With HSE06 hybrid DFT, we obtain for a Si vacancy near the interface of Si3N4 on Si(001) (9.3 Å into the Si from interface 1, at a site bonded to 4 Si) (remark: one site in one model; one charge is only metastable; this method missed its lab check) an energy level above the valence band of silicon for a vertical change of charge state from +2 to +1 of 0.05 eV, a relaxation energy after the vertical transition from charge +2 to +1 of 0.17 eV, an energy level above the valence band of silicon for a vertical change of charge state from +1 to +2 of -0.31 eV, a relaxation energy after the vertical transition from charge +1 to +2 of 0.19 eV and a ΔQ (+2/+1) of 2.1 amu^½ Å.
With HSE06 hybrid DFT, we obtain for oxygen vacancy (V_O) in the vicinity of the SiO₂/Si(111) interface (2.2 Å into the amorphous SiO2 from interface 2, at a site bonded to 2 Si) (remark: one site in one model; a metastable level; the carrier is trapped on other atoms nearby; its rebonding leaves an atom further out short of a bond; this method missed its lab check) an energy level above the valence band of silicon for a vertical change of charge state from +1 to +2 of -0.09 eV, a relaxation energy after the vertical transition from charge +1 to +2 of 0.25 eV and a ΔQ (+2/+1) of 2.8 amu^½ Å.
Calculations on a Si-site vacancy close to the interface of a HfO₂/SiO₂ bilayer on Si(110) (0.6 Å into the Si from interface 4, the lower (110) face of Si against SiO2, at a site bonded to 1 O + 3 Si) with HSE06 hybrid DFT (remark: one site in one model; one charge is only metastable; the defect moves or rebonds away from this site; includes a wider rearrangement of the stack; this method missed its lab check; includes rebonding) yield an energy level above the valence band of silicon for a vertical change of charge state from -1 to 0 of 0.65 eV, a relaxation energy after the vertical transition from charge -1 to 0 of 1.21 eV and a ΔQ (0/-1) of 29.7 amu^½ Å.